Simulation summary

| compound | space group | system | functional | remark | result | expt. |
|---|---|---|---|---|---|---|
| Ru4PtNi | Cm | Cm order with 38% unlike pairs | MACE-MPA-0 (machine-learned potential) | - | energy of formation 0.08 eV/atom | - |
| NiAuP | #129 | - | HSE06 | doubtful: it includes the strain energy of another functional's geometry | energy of formation -0.04 eV/atom | - |
| ScB12 | Fm-3m | at 3 GPa | HSE06 | - | theoretical band gap 0.00 eV | ScB12 (phase not stated) at ambient pressure: band gap = 0 eV (a metal, no gap) |
| PdLi₂Se₂ | #36 | - | PBEsol | doubtful | static permittivity 28.6 | - |
| HgBa₂S₃ | #62 | - | r²SCAN+rVV10 | - | hole mass (harmonic mean over directions) 0.745 m_e | - |
| GaAuS₂ | #122 | cell parameters taken from AgGaS₂ | r2SCAN | - | hole mass (harmonic mean over directions) 0.188 m_e | - |
| CS₂ | #64 | - | HSE06+D3 | - | volume 29.5 Å³/atom | - |
| CaO₆Br₂ | #15 | - | PBEsol | without LO-TO splitting | top optical phonon 798 cm-1 | - |